1. MgF2 [Pa-3], at 20 GPa: DFT (PBEsol) static dielectric constant 13 [lab value: MgF2 (P42/mnm) at ambient pressure: static permittivity 5 (bulk value)]